Calculated properties

O_i close to the Si(110)–SiO$_2$ boundary, 1.7 Å into the Si from interface 1, bonded to 2 Si at charge 0, bonded to 2 Si at charge -2
functional: TASK
remark: one site in one model; one charge is only metastable; its rebonding leaves an atom further out short of a bond; the defect moves or rebonds away from this site; its depth differs with its charge; the same calculation in HSE06 missed its lab check
transition level above valence band of Si (0/-1): 3.92 eV
transition level above valence band of Si (0/-2): 2.37 eV

an O vacancy near the interface of HfO2/SiO2 on Si(001), 3.6 Å into the amorphous HfO2 from interface 3, the second interface of SiO2 with HfO2, at a site bonded to 3 Hf
functional: TASK
remark: one site in one model; a metastable level in HSE06; not converged with the cell's size; a lower structure may be missing; the same calculation in HSE06 missed its lab check
transition level above valence band of Si (+2/+1): 0.63 eV